Calculated properties

r²SCAN+rVV10 gives Im-3m K(100) on Fd-3m LaPt2(100), fit 2 an interface separation energy of 1.13 J/m², a shortest interatomic distance across the interface of 3.38 Å and a Φ(K) − Φ(LaPt₂) of -1.75 eV.
r²SCAN with HSE06 band edges gives an Y₃Si₅/InGaAs₂(110) Schottky contact (remark: this method failed a lab check: a barrier's change between two contacts on one III–V crystal; this method failed a lab check: a barrier's change between two nitrides or other such compounds on Si or Ge) a barrier height Φ_Bn of 0.0647 eV and a barrier height Φ_Bp of 0.454 eV.
r²SCAN+rVV10 with HSE06 band edges predicts that Ti₅Si₄(001) deposited on Ba₂SnO₄(001) (remark: this method failed a lab check: a barrier's change between two metals on one substrate) has a barrier height Φ_Bn of 0.822 eV and a barrier height Φ_Bp of 3.60 eV.
r²SCAN+rVV10 with HSE06 band edges gives the GaSe(0001) (P6₃/mmc)/CeO₂(111) heterojunction a VBM of GaSe relative to CeO₂ of 1.33 eV and a CBM of GaSe relative to CeO₂ of -0.352 eV.
r²SCAN+rVV10 predicts that Ge₃N₄(10-10) deposited on SrMg₂As₂(10-11) has an interface separation energy of 1.74 J/m², a shortest interatomic distance across the interface of 2.00 Å and an interfacial dipole shift of 1.12 eV.
r²SCAN+rVV10 predicts that V(100) deposited on Cu(111) has an interface separation energy of 3.33 J/m², a shortest interatomic distance across the interface of 2.37 Å and a Φ(V) − Φ(Cu) of -1.20 eV.
r²SCAN+rVV10 predicts that Fm-3m TbAs(100) on P4/mmm SrNb4O6(001) has an interface separation energy of 1.78 J/m², a shortest interatomic distance across the interface of 2.37 Å and a Φ(TbAs) − Φ(SrNb₄O₆) of 2.45 eV.
r²SCAN+rVV10 gives Ag(110) deposited on K₂PtCl₄(100) (remark: this method failed a lab check: work of separation) an interface separation energy of 0.377 J/m².
r²SCAN+rVV10 predicts that KN₃(100) deposited on InSiTe₃(0001) has an interface separation energy of 0.220 J/m², a shortest interatomic distance across the interface of 3.36 Å and an interfacial dipole shift of -0.164 eV.
r²SCAN+rVV10 with HSE06 band edges gives P21/c HfO2(11-1) on I4/mmm Ca4Sb2O(001) a VBM of HfO₂ relative to Ca₄Sb₂O of -4.27 eV and a CBM of HfO₂ relative to Ca₄Sb₂O of 0.0356 eV.
r²SCAN+rVV10 gives R-3m Y2C(10-14) on Pnma YAlO3(001) a shortest interatomic distance across the interface of 2.17 Å and an interfacial dipole shift of -0.611 eV.
r²SCAN+rVV10 gives Au(111) deposited on MgTiO₃(0001) a shortest interatomic distance across the interface of 2.85 Å and an interfacial dipole shift of 0.951 eV.
r²SCAN+rVV10 gives MoS₂ monolayer supported on RuAl(110) an energy per unit area to separate the interface into unrelaxed slabs of 1.64 J/m², an interfacial spacing of 2.27 Å, a WF of the contact of 4.86 eV and a vacuum level change (sheet-covered minus bare surface) of 0.0925 eV.
r²SCAN+rVV10 with HSE06 band edges predicts that the BiTaO₄(010)/BeS(110) heterojunction has a VBM of BiTaO₄ relative to BeS of 1.05 eV and a CBM of BiTaO₄ relative to BeS of 1.19 eV.
HSE06+SOC gives CdS₁₋ₓTeₓ (x = 0.75)/CdₓMg₁₋ₓTe (x = 0.4375) (substrate: Cd₀.₉₃₇₅Mg₀.₀₆₂₅Te(001)) a CBM of Cd₀.₄₃₇₅Mg₀.₅₆₂₅Te relative to CdS₀.₂₅Te₀.₇₅ of 0.778 eV, a VBM of CdS₀.₂₅Te₀.₇₅ relative to Cd₀.₄₃₇₅Mg₀.₅₆₂₅Te of 0.302 eV, a calculated bandgap of CdS₀.₂₅Te₀.₇₅ of 1.06 eV and a calculated bandgap of Cd₀.₄₃₇₅Mg₀.₅₆₂₅Te of 2.14 eV.
r²SCAN+rVV10 gives P63/mcm Hf5Si3(10-10) on P63/mmc Mg(0001) an interface separation energy of 2.40 J/m², a shortest interatomic distance across the interface of 2.66 Å and a Φ(Hf₅Si₃) − Φ(Mg) of -0.128 eV.
r²SCAN+rVV10 gives TiGe₂(111) deposited on WSi₂(001), coincidence cell 3 an interface separation energy of 2.59 J/m², a shortest interatomic distance across the interface of 2.37 Å and a Φ(TiGe₂) − Φ(WSi₂) of -0.158 eV.
r²SCAN+rVV10 gives WB₂(0001) deposited on TlInSe₂(100) a shortest interatomic distance across the interface of 2.53 Å and an interfacial dipole shift of -0.0398 eV.
r²SCAN+rVV10 predicts that BiOI/In2Se3-tet bilayer has an interlayer adhesion energy of 11.2 meV Å⁻², an interlayer spacing of 3.68 Å and a dipole-induced potential step at the interface of -0.0323 eV.
r²SCAN+rVV10 predicts that Sm₂O₂Te(103) deposited on CuGaSe₂(101) has an interface separation energy of 0.579 J/m², a shortest interatomic distance across the interface of 1.93 Å and an interfacial dipole shift of -0.658 eV.
r²SCAN+rVV10 predicts that Au(111) deposited on Ba₂PbO₄(112), coincidence cell 3 (remark: this method failed a lab check: work of separation) has an interface separation energy of 0.884 J/m².
r2SCAN gives Zr₄N₃ in C2/m, no. 12 a shear modulus μ of 111 GPa and an elastic modulus (E) of 284 GPa.
r²SCAN+rVV10 gives F-43m BN(110) on R-3m Bi2Se3(0001) an interface separation energy of 0.348 J/m², a shortest interatomic distance across the interface of 3.12 Å and an interfacial dipole shift of 0.207 eV.
r²SCAN+rVV10 with HSE06 band edges predicts that the RbLuSe₂(0001)/InPO₄(010) heterojunction has a VBM of RbLuSe₂ relative to InPO₄ of 2.88 eV and a CBM of RbLuSe₂ relative to InPO₄ of 1.01 eV.